compound & system & theory & remark & EB(O 1s) (adsorbate-free surface E_vac = 0, calibrated to one experimental line) [eV] & O 1s core-level shift with respect to the substrate line [eV] \\
\hline
Al₂O₃ (amorphous, 7.2 surface OH per nm²) & surface O atom (bonded to 3 Al; 3.0 Å below the adsorbate-free surface's top heavy atom) beside reacted SiMeCl3 (split into CH3Cl2Si (on O) and Cl (with no bond to the surface)), coverage 0.90 per nm² & HSE06 ΔSCF on r²SCAN+rVV10 geometries & its lab check passed, but had no case like this; one small patch, and a learned potential made the glass; the surface is metastable, as it has a lower form; other products may be lower & 535.68 & -0.31 \\
α-cristobalite SiO2(101) with 4.9 single silanols per nm² & surface O atom (bonded to H and Si, and to Ta of the adsorbate; donating an H bond to O; level with the adsorbate-free surface's top heavy atom) beside intact adsorbed TaF5, coverage 0.61 per nm² & HSE06 ΔSCF on r²SCAN+rVV10 geometries & its lab check passed, but had no case like this & 539.82 & 1.87 \\
clean m-HfO₂(1̄11) & O atom (bonded to N, and to Hf of the surface) of intact adsorbed N2O, coverage 0.76 per nm² & HSE06 ΔSCF on r²SCAN+rVV10 geometries & its lab check passed, but had no case like this; less sure, as electrons probably drifted into a level that the hole pulls down & 541.11 & 5.62 \\